DFT results

- RuCp2 adsorbed on AlN(10-10), with one NH2 on each top Al and one H on each top N, coverage 1.08 per nm², intact: HSE06-D3//r2SCAN+rVV10 (remark: not checked against measurements) E_ads (negative for stable adsorption) -0.64 eV
- Si₃H₈ adsorbed on (100)-oriented, Co/Si-terminated CoSi after prior adsorption of 3.4 CH₂CHCH₂ per nm², 1.17 nm² cell: r2SCAN+rVV10//rev-vdW-DF2 (remark: the same calculation in rev-vdW-DF2 missed its lab check on clean surfaces; the layer rearranges into a higher form than its reference, and a lower one may exist; it may split as it lands; the slab's lower magnetic state isn't used) adsorption energy (negative values indicate binding) -2.06 eV
- CH₃ adsorbed on Si-terminated tetragonal WSi₂(112) precovered with 4.8 CH per nm², 1.24 nm² cell: r2SCAN+rVV10//rev-vdW-DF2 (remark: the same calculation in rev-vdW-DF2 missed its lab check on clean surfaces; the surface itself rearranges) adsorption energy (negative values indicate binding) -2.95 eV, adsorption energy difference from the bare surface (positive if weaker) -0.08 eV
- methanol adsorbed on clean Au(111), coverage 0.86 per nm², intact: vdW-DF2 (remark: the same calculation in r2SCAN+rVV10 missed its lab check; the real surface's reconstruction is left out) E_ads (negative for stable adsorption) -0.32 eV
- O₂ on the hfac-covered Ir(111) surface (1.9 hfac nm⁻²), 1.61 nm² cell, hfac: hexafluoroacetylacetonate: r2SCAN+rVV10//rev-vdW-DF2 (remark: the same calculation in rev-vdW-DF2 missed its lab check on clean surfaces) adsorption energy (negative values indicate binding) -1.36 eV
- SF6 adsorbed on bare Cu2O(111), coverage 0.81 per nm², intact: RPBE-D3//r2SCAN+rVV10 (remark: not checked against measurements; at best metastable, as a reacted form is lower in r2SCAN+rVV10) E_ads (negative for stable adsorption) -0.28 eV
- SiCl₂ on the Ni-terminated (100) surface of δ-Ni₂Si (axes b < a < c) bearing 5.7 SiCl species per nm², 1.05 nm² cell: rev-vdW-DF2 (remark: this method missed its lab check on clean surfaces; the layer rearranges into a higher form than its reference, and a lower one may exist) adsorption energy (negative values indicate binding) -2.23 eV, adsorption energy difference from the bare surface (positive if weaker) 0.47 eV
- H2 adsorbed on Ru(0001) precovered with 3.1 Me-amd per nm², 1.59 nm² cell, Me-amd: N,N'-dimethylacetamidinate: rev-vdW-DF2 (remark: this method missed its lab check on clean surfaces; an adsorbed state may be short-lived) adsorption energy (negative values indicate binding) -0.35 eV
- CoCp2 adsorbed on fluorinated anatase TiO2(101), with 5.2 terminal F and 5.2 bridging F per nm², coverage 0.86 per nm², intact: rev-vdW-DF2//r2SCAN+rVV10 (remark: not checked against measurements; a self-trapped state could be lower; the gap nearly closes, so it's sensitive to the cell and method) E_ads (negative for stable adsorption) -2.59 eV
- CoCp2 adsorbed on bare β-Ga2O3(010), coverage 0.73 per nm², intact: rev-vdW-DF2//r2SCAN+rVV10 (remark: not checked against measurements; the surface is metastable, as it has a lower form; at best metastable, as a reacted form is lower in r2SCAN+rVV10) E_ads (negative for stable adsorption) -1.38 eV
- SiCl4 adsorbed on Si-terminated CoSi2(111) precovered with 2.7 Me-amd per nm², 1.49 nm² cell, Me-amd: N,N'-dimethylacetamidinate: optB88-vdW//rev-vdW-DF2 (remark: the same calculation in rev-vdW-DF2 missed its lab check on clean surfaces; the layer has a lower arrangement that the search missed) adsorption energy (negative values indicate binding) -1.09 eV
- AlCl3 adsorbed on Al-terminated γ-TiAl(110) precovered with 3.7 CH3CH(CH3)O per nm², 1.37 nm² cell: rev-vdW-DF2 (remark: this method missed its lab check on clean surfaces; the layer rearranges into a higher form than its reference, and a lower one may exist; an adsorbed state may be short-lived; the search may have missed a lower arrangement of the layer) adsorption energy (negative values indicate binding) -1.66 eV, adsorption energy difference from the bare surface (positive if weaker) 0.34 eV